First-principles data

1. FeBi2HfO6 [P21/c], Sn substituting for Bi, 1 in 8: r2SCAN meta-GGA cell spin magnetic moment 17 Bohr magnetons, max. atomic spin moment m_s 3.752 Bohr magnetons
2. tetragonal ordered RhIn0.2Al0.8(110) slab [P4/mmm, No. 123], 8.4 Å slab: vdW-DF3-opt2 computed band-gap energy 0.00 eV
3. tetragonal Sr4Zn [I4/mmm, No. 139], neutral missing Sr atom (13-fold site), 25-atom simulation cell: SG4 average DOS within approximately ±0.4 eV of the Fermi level 1.192 states/eV per atom
4. rhombohedral cadmium metastannate [R3c, No. 161]: DFT (PBEsol) m_e* 0.15 mₑ
5. trigonal Mg3Au [P31m, No. 157], Ag substituting for Au, 1 of 18 replaced: r2SCAN meta-GGA average DOS within approximately ±0.4 eV of the Fermi level 0.271 states/eV per atom
6. rhombohedral Na2CdMnCl6 [R3, No. 146]: BLYP max. atomic spin moment m_s 4.479 Bohr magnetons
7. trigonal Ca3Cu2Zn2Sb4 [P-3m1, No. 164], neutral Zn-on-Cu antisite, 44-atom simulation cell: r2SCAN meta-GGA average DOS within approximately ±0.4 eV of the Fermi level 0.198 states/eV per atom
8. NiTa2S6 [C2/m], sheet, 2 layers: r²SCAN+D3(BJ) computed band-gap energy 0.00 eV
9. triclinic In6GaSb7 [P1, No. 1], neutral Sb-on-In antisite (site 5 of 6), relative to the pure elements, supercell of 28 atoms: optB88-vdW (remark: doubtful: it includes the strain energy of another functional's geometry) formation energy E_f 1.40 eV
10. orthorhombic ordered Cd0.5Hg0.5S(010) slab [Pmc21, No. 26], 14.3 Å slab: HSE06 hybrid DFT E_vac − E_CBM 4.76 eV
11. dihafnium selenide, slab cut parallel to the (0001) plane, thickness ~12 Å, Sn replacing the outermost Hf atoms: r2SCAN meta-GGA average DOS within approximately ±0.2 eV of the Fermi level 0.358 states/eV per atom
12. monoclinic Sc5MoN6 [C2/m, No. 12]: DFT (PBEsol) average DOS within approximately ±0.4 eV of the Fermi level 0.358 states/eV per atom
13. monoclinic Ba2Cu2Cd2S5(100) slab [C2/m, No. 12], 6.6 Å slab: r2SCAN meta-GGA surface energy σ 0.55 J/m2
14. YPtAg2 [I4/mmm], In substituting for Ag, 1 in 18: r²SCAN+SOC average DOS within approximately ±0.4 eV of the Fermi level 0.300 states/eV per atom
15. orthorhombic MnFe3Co [Imm2, No. 44]: SCAN+rVV10 magnetic moment per atom 2.48 μ_B/atom
16. monoclinic CuCo2Ge2 [P2/c, No. 13], Si substituting for Ge (9-fold site), 1 of 12 replaced: DFT (PBEsol) (remark: doubtful: it relaxed to a cell whose proportions differ from the given one's by over 8%) substitution energy -0.46 eV
17. tetragonal ScHfTaO6(100) slab [P42nm, No. 102], 4.8 Å slab: MACE-MPA-0 (machine-learned potential) surface energy σ 1.01 J/m2
18. monoclinic Ta2NiSi2 [C2/m, No. 12]: r2SCAN meta-GGA bulk modulus K 233 GPa
19. Pt4S3Se5 [Pm]: HSE06+D3 computed band-gap energy 0.46 eV
20. monoclinic BaPbHgO2Br2(010) slab [Cm, No. 8], 10.3 Å slab: DFT (PBEsol) E_vac − E_VBM 5.25 eV
21. monoclinic NbWS2Te2 [Cm, No. 8], atomically thin sheet, 1 monolayer: r²SCAN+D3(BJ)-ATM (remark: doubtful) vacuum work function 5.07 eV
22. spinel zinc gallate, Bi substituting for Zn, 1 of 4 replaced: vdW-DF-cx (remark: doubtful: it includes the strain energy of another functional's geometry) substitution energy 3.73 eV
23. tetragonal SrMg2InGe(100) slab [I4mm, No. 107], 6.8 Å slab: r²SCAN+SOC surface energy σ 0.91 J/m2
24. trigonal Pt2Ge [P31m, No. 157], Ga substituting for Pt (11-fold site), 1 of 18 replaced: HSE12s average DOS within approximately ±0.4 eV of the Fermi level 0.148 states/eV per atom
25. trigonal Ga2AlSb3 [P31m, No. 157]: r2SCAN meta-GGA unit-cell edge length a 7.506 Å, lattice parameter c 7.142 Å
26. MoCo3Si5 [P3m1], (11-20) surface, 3.8 Å film: r²SCAN+rVV10 vacuum work function 4.74 eV
27. trigonal Hf2ZrC2N(11-20) slab [P3m1, No. 156], 8.1 Å slab: DFT (PBEsol) average DOS within approximately ±0.2 eV of the Fermi level 0.283 states/eV per atom
28. Zr4Pd2Bi5Sb [Fmm2]: r2SCAN meta-GGA formation enthalpy -0.43 eV atom⁻¹
29. hexagonal cobalt(0001) slab [P6/mmm, No. 191], 6.4 Å slab: MEAM (force field) surface energy σ 2.06 J/m2 [observed: Co (Fm-3m): mean surface energy 2.282 J/m² (high temperature, near melting point)]
30. tetragonal MnFeGa [I4mm, No. 107], Ni substituting for Fe, 20% Ni substitution: BEEF-vdW (remark: doubtful) average DOS within approximately ±0.4 eV of the Fermi level 0.867 states/eV per atom, spin polarization near E_F 18.69 %, cell spin magnetic moment 3.33 Bohr magnetons, max. atomic spin moment m_s 1.375 Bohr magnetons
31. PuB2C [R-3m]: BEEF-vdW average DOS within approximately ±0.4 eV of the Fermi level 1.242 states/eV per atom, spin polarization near E_F 81.11 %, max. atomic spin moment m_s 4.851 Bohr magnetons
32. triclinic Pb2Ti3O8 [P-1, No. 2]: r2SCAN meta-GGA computed widest band gap in the vicinity of the Fermi level 2.001 eV, computed occupied-unoccupied gap 2.001 eV